Calculated properties

Calculations on Mg2RuH6 (space group Fm-3m) with r²SCAN yield a formation energy from the elements of -0.40 eV atom⁻¹. With r²SCAN, we obtain for SrGaAlS4 (space group P4/nbm) (at 600 K) a κ-weighted median phonon group velocity for transport along the least conductive direction of 1.7 km/s and a median lifetime of the phonons responsible for heat conduction along the hardest heat-flow direction of 4.3 ps.